Computed values

Q: What does PBEsol give for Ga$_{4}$As$_{3}$Bi in No. 215?
A: The E$_{f}$ is -0.17 eV/atom.

Q: What does HSE06 give for AuRuZrMg in No. 99 (remark: doubtful: it includes the strain energy of another functional's geometry)?
A: The E$_{f}$ is -0.56 eV/atom.

Q: What does HSE06 give for Li2MgGeSe4 in I-4?
A: The E$_{f}$ is -1.04 eV/atom.

Q: What does HSE06 give for SnGe5S2Te4 in Cm?
A: The E$_{f}$ is -0.10 eV/atom.

Q: What does HSE06 give for Zr$_{3}$N$_{2}$ in No. 166?
A: The E$_{f}$ is -1.54 eV/atom.

Task: estimate the r2SCAN+rVV10 result for PtRhFeV in No. 47 (remark: doubtful: it includes the strain energy of another functional's geometry).
Answer: E$_{f}$ -0.48 eV/atom

Q: What does HSE06 give for Ru5Ge in P-3m1?
A: The E$_{f}$ is 0.23 eV/atom.

Q: What does SCAN+rVV10 give for VGaO$_{4}$ in No. 63?
A: The E$_{f}$ is -2.41 eV/atom.

Q: What does PET-OMat-S (machine-learned potential) give for IrVZr in No. 74?
A: The E$_{f}$ is -0.68 eV/atom.

Q: What does PET-OMat-S (machine-learned potential) give for VYN$_{2}$ in No. 194?
A: The E$_{f}$ is -1.25 eV/atom.

Q: What does HSE06 give for NiPdHf in No. 107 (remark: doubtful: it includes the strain energy of another functional's geometry)?
A: The E$_{f}$ is -0.66 eV/atom.

Task: estimate the AM05 result for CdMg$_{3}$STe$_{3}$ in No. 160 (remark: doubtful: it includes the strain energy of another functional's geometry).
Answer: E$_{f}$ -0.79 eV/atom

Task: estimate the RPA@r2SCAN result for ordered Cd$_{0.75}$Hg$_{0.25}$O in No. 221.
Answer: E$_{f}$ -1.00 eV/atom

Task: estimate the rMS-RPBEl result for Ni$_{2}$Cu$_{4}$Ti$_{2}$B in No. 139 (remark: doubtful: it includes the strain energy of another functional's geometry).
Answer: E$_{f}$ -0.03 eV/atom

Q: What does LDA give for MgHg$_{2}$SnTe$_{4}$ in No. 82 (remark: doubtful: it includes the strain energy of another functional's geometry)?
A: The E$_{f}$ is -0.21 eV/atom.

Task: estimate the r2SCAN result for NiRuY$_{2}$ in No. 123.
Answer: E$_{f}$ -0.37 eV/atom